LAK on r²SCAN geometries gives a Ga atom (bonded to 4 O at 1.81 to 1.88 Å) (the 2nd highest in coupling of 3 such) in amorphous In-Ga-Zn oxide (In:Ga:Zn = 1:2:1) (defect-free, quenched sample 6) (remark: such values missed their lab check; a learned potential made the glass) a C_Q (e²qQ/h) of ⁷¹Ga of 12.1 MHz.
DFT-PBEsol predicts that the close-packed step with a square microfacet (A-step) on the Ti termination of the (111) surface of cubic TiN (Fm-3m, no. 225) (vicinal (113), terrace width = 4.3 Å, step height = 1 layer, unreconstructed, minimum-energy edge termination (PBEsol, midpoint μ), CN_min = 3 (N), N excess vs bulk + terraces = 1.3 atoms/period, site: N with CN = 3, r_cut = 2.53 Å) has a z − z_bulk (z along the outward normal of the vicinal surface) of -0.19 Å and a mean bond-length relaxation (d − d_bulk)/d_bulk of -8.8 %.
PBEsol on HSE06 geometries predicts that a gallium-on-phosphorus antisite in 3C-GaP (charge -1, spin 1/2, about Cs symmetry, nucleus: Ga with 1 Ga at 2.36 Å and 3 P at 2.36 to 2.40 Å, 2.36 Å from the atom with the most spin, mean of 2 alike) (remark: the isotropic part lacks core polarization) has a Fermi contact term for ⁶⁹Ga of 63.6 MHz and an axial hyperfine coupling constant b of ⁶⁹Ga (with A∥ = a + 2b) of 9.35 MHz.
DFT (LDA) predicts that magnesium-doped Hf0.5Zr0.5O2, antipolar orthorhombic phase (Pbca), 3.12% of cation sites doped, 1.56% of oxygen sites vacant as compensation (lattice-matched to the polar phase's (001) plane under +1% biaxial strain, own minimum-energy orientation, cation disorder from a single Zr16Hf15MgO63 SQS) (remark: not checked against measurements) has a pseudocubic short-axis length of 4.935 Å, an intermediate pseudocubic lattice parameter of 5.046 Å and a largest of the three pseudocubic cell lengths of 5.240 Å.
CCSD(T)//ωB97X-D3(BJ) predicts that the gas-phase dissociative ionization e⁻ + NiCp(OH) → Ni(OH) + Cp⁺ + 2 e⁻ (remark: not checked against measurements; spin-contaminated) has a reaction threshold energy from thermochemistry at 0 K of 12.31 eV.
DFT-r2SCAN predicts that CrSi2 (P6222) (C40 structure, in tension along [10-10], other stresses relaxed) has a Cauchy stress at 15% tensile strain of 27.1 GPa, a Cauchy stress at 16.2% tensile strain of 26.8 GPa and a Cauchy stress at 17.5% tensile strain of 26.0 GPa.
DFT-r2SCAN gives beryllium replacing aluminum in α-Al2O3 (net spin moment: 1 μB for charge 0, 0 μB for charge -1) (remark: such energies were too low in their lab check) a vertical transition energy for radiative electron capture, initial charge state 0 of 5.45 eV and a Franck-Condon photoionization energy for hole release from charge 0 of 1.70 eV.
DFT-r2SCAN gives tin replacing gallium paired with a vacant gallium site in monoclinic ZnGaInO4 (P2/m, no. 10) (ordered cations, spin moment of 1 μB in the +1 charge state and 2 μB in the 0 charge state, with the +1 state in a metastable geometry) (remark: may be a broken-symmetry spin state; one charge is never the lowest (negative U); the spin is unsure; the carrier's state changes on the way, so the curve is extrapolated; one charge would lose its carrier to a band; from an extrapolated curve; such barriers missed their lab check, and real ones can be far lower) a classical barrier for electron capture at charge state +1 (configuration-coordinate diagram) of 1.57 eV and a ΔEb for e⁻ capture (Marcus), initial charge state +1 of 1.52 eV.
HSE06 on r²SCAN geometries gives an O atom (bonded to 3 In; 3.95 Å from the defect) at interstitial H (charge -1; as H on metal; nearest metals In at 1.9 Å, In at 2.0 Å, Zn at 2.5 Å, In at 3.0 Å and In at 3.6 Å) in amorphous In-Ga-Zn-O (In:Ga:Zn = 10:1:1) (remark: such values missed their lab check; a learned potential made the glass; usually not the lowest form at this charge) a ¹⁷O quadrupolar coupling constant C_Q of 5.20 MHz.
PBEsol (partly with r²SCAN force constants) + T-matrix predicts that interstitial O in cubic BAs (F-43m) (neutral) (remark: not checked against measurements; from a small supercell, whose images affect the defect strongly; rough, as an atom is too loosely held to be harmonic) has a first (lowest) phonon-scattering resonance frequency, from phase shifts, whether sharp or broad of 1.3 THz.
DFT-r2SCAN gives a Sb_2O≡Ga• centre near the interface of Al2O3 on Ga-terminated GaSb(001) (interface 1 (cation-terminated upper (001) face of GaSb under Al2O3), 0.0 Å into GaSb) (remark: one site in one model; the same calculation in HSE06 failed its lab check on Si and SiC) a spacing of the (q/q−1) and (q+1/q) charge transition levels, U_eff = ε(q/q−1) − ε(q+1/q), at q = 0 of -0.01 eV.
optB88-vdW//rev-vdW-DF2 gives adsorbed SiH4 on Mo(321) with preadsorbed Br at 7.2 atoms/nm² (A = 1.11 nm²) (remark: the same calculation in rev-vdW-DF2 missed its lab check on clean surfaces; an adsorbed state may be short-lived; it may split as it lands) a ΔE_ads (negative for stable adsorption) of -0.37 eV.
r²SCAN with semicore states gives a Zn atom (bonded to 4 O at 1.91 to 2.09 Å) in a-In-Zn-O (cation ratio In:Zn = 1:5) (defect-free, melt-quenched sample 6) (remark: such values missed their lab check; a learned potential made the glass) a C_Q(⁶⁷Zn) of 37.8 MHz.
transition-state theory on RPBE//r²SCAN+rVV10 predicts that the reaction W(CO)5* → W(CO)4* + CO* (further dissociation; following W(CO)6 → W(CO)5* + CO*; the grafted W is bonded to three Al of the surface) on adsorbate-free Al(111) (surface supercell of 1.10 nm²) (remark: not checked against measurements) has a log10 of the rate coefficient for crossing the barrier, in s⁻¹, at 100 °C of 4.1, a log10 of the rate coefficient for crossing the barrier, in s⁻¹, at 200 °C of 6.0, a log10 of the rate coefficient for crossing the barrier, in s⁻¹, at 300 °C of 7.2 and a log10 of the rate coefficient for crossing the barrier, in s⁻¹, at 400 °C of 8.1.
DFT-r2SCAN predicts that C1 (CaF2-type) CoSi2 with Ta substituted on Co sites at the Σ11 (113)[1-10] symmetric tilt grain boundary (substitutional at the most open Co site, one solute per 0.94 nm²) (remark: not checked against measurements) has a segregation energy from its most stable form, off the lattice sites beside an empty Co site, in bulk CoSi2 (negative if bound) of -1.55 eV.
ωB97M-V//r²SCAN+rVV10 gives Zr(NEtMe)4 adsorbed on bare wurtzite ZnO(10-10) (undissociated, 0.54 molecules/nm²) (remark: not checked against measurements) a binding energy to the surface (negative if bound) of -4.13 eV.
DFT-HSE06 predicts that calcium replacing yttrium paired with silicon replacing yttrium in cubic Y2O3 (Ia-3, no. 206) (charge -1, spin 1/2, on the Y site with 6 O at a mean 2.28 Å and the Y site with 6 O at a mean 2.28 Å, about C1 symmetry, nucleus: Y with 6 O at 2.22 to 2.68 Å, 3.89 Å from the atom with the most spin) (remark: hardly checked against measurements for such a metal; this charge is never the stable one; the orbital term is left out, and may be large; the isotropic part lacks core polarization) has a ⁸⁹Y principal hyperfine coupling constant (smallest in magnitude) of -56.7 MHz, an intermediate-magnitude principal value of the ⁸⁹Y hyperfine tensor of -58.6 MHz and a largest-magnitude principal value of the ⁸⁹Y hyperfine tensor of -72.8 MHz.
DFT-r2SCAN gives Mn solute at the fcc Ir Σ3 (111)[1-10] STGB (coherent twin) (substitutional (Ir replaced), solute loading 3.12 atoms per nm²) a shortest Mn-Ir contact of 2.70 Å, a net Bader charge of the Mn solute atom of 1.00 e, an extra boundary-normal displacement of the grains compared with the clean boundary (positive = expansion) of -0.02 Å and a magnetic moment of the Mn solute of 3.50 μB.
r²SCAN on HSE06 geometries predicts that ruthenium replacing aluminum in wurtzite AlN (P6_3mc, no. 186) (charge -1, spin 1, about C3v symmetry, nucleus: Ru with 4 N at 2.11 to 2.13 Å, part of the defect and with the most spin) (remark: transition-metal guests' couplings missed their lab check; the ground state is unsure; the orbital term is left out, and may be large) has a ¹⁰¹Ru isotropic hyperfine constant of 67.8 MHz and a b(¹⁰¹Ru) [A∥ = a + 2b] of 27.4 MHz.
r²SCAN ΔSCF predicts that sulfur replacing carbon paired with a vacant carbon site in 4H-SiC (4H polytype, charge 0, on the C site with 4 Si at 1.88 to 1.90 Å, atom: C with 4 Si at 1.86 to 2.20 Å, 3.0 Å from the defect) (remark: such values missed their lab check) has a C 1s core-level shift relative to the same site in the perfect crystal of -0.51 eV, a C 1s binding energy minus its site-averaged value in the defect-free lattice of -0.48 eV, an initial-state C 1s binding-energy shift with respect to the corresponding site in the pristine crystal of -0.19 eV and a final-state contribution to the C 1s core-level shift relative to the same site in the perfect crystal of -0.32 eV.
harmonic transition-state theory on rev-vdW-DF2 gives the reaction Ni(CH2CHCH2)(Cp)* → Ni(CH2CHCH)(Cp)* + H* on Al-terminated Ni2Al3(10-11) (remark: this method missed its lab check on barriers; the barrier may be too low, as DFT didn't follow the whole path) a log10 of the forward rate constant in s⁻¹ at 200 °C of 8.1, a log10 of the forward rate constant in s⁻¹ at 300 °C of 9.0, a log10 of the forward rate constant in s⁻¹ at 400 °C of 9.6, a log10 of the reverse rate constant in s⁻¹ at 300 °C, per site at unit coverages of -12.4 and a log10 of the reactive sticking coefficient at 300 °C of 0.0.
binary-encounter-Bethe (BEB) theory on G0W0 levels//ωB97X-D3(BJ) predicts that gaseous CoBr2 (name: cobalt dibromide) (remark: not checked against measurements) has an electron-impact ionization rate constant (Maxwellian EEDF, Te = 2 eV) of 3.1e-16 m³/s, an electron-impact ionization rate constant (Maxwellian EEDF, Te = 3 eV) of 2.7e-15 m³/s, an electron-impact ionization rate constant (Maxwellian EEDF, Te = 5 eV) of 1.8e-14 m³/s and an electron-impact ionization rate constant (Maxwellian EEDF, Te = 10 eV) of 8.7e-14 m³/s.
DFT-r2SCAN predicts that InAlP2 (P-4m2) with 6.25% of the P sites occupied by Te (1.4×10²¹ cm⁻³) (ordered-alloy model without spin-orbit coupling, periodic arrangement of neutral dopant atoms, undoped bulk r2SCAN cell dimensions) (remark: not checked against measurements) has a VBM shift upon doping, with host-core alignment of -0.068 eV, a valence-band-edge spectral weight after doping of 99 %, a proportion of the VBM wavefunction residing on Te of 7.0 %, a dopant-induced CB edge shift (host-core reference) of -0.128 eV, an unfolded weight at the conduction band edge Ec of 89 % and a CBM weight on Te of 2.4 %.
DFT-HSE06 predicts that an N vacancy plus H close to the interface between Al2O3 and the (0001) face of GaN (4.1 Å from the Al2O3/Ga-face GaN(0001) interface (interface 1), on the GaN side) (remark: one site in one model) has a net magnetic moment (spin only) in charge state 0 of 0.00 μB, a shortest bond length of the H atom, to Ga, charge state 0 of 1.685 Å and an intrinsic atomic orbital (IAO) partial charge of H in charge state 0 of -0.18 e.